First-principles data

formula; case; method; remark; average interatomic distance in the bonds that stretch [Å]
α-cristobalite SiO₂(101) surface with 4.9 single silanol groups per nm²; band of the O-H stretch of OH bonded to Hf and Si (one mode per cell) at the reacting site after the step O-Hf(OMe)3* → O-HfH(OMe)2* + H2C=O (earlier: Hf(OMe)4 monomer binds at O-H and loses OMe as MeOH), simulation cell of 1.6 nm²; PBEsol; "another conformer than in r2SCAN+rVV10; the product may have lower forms"; 0.982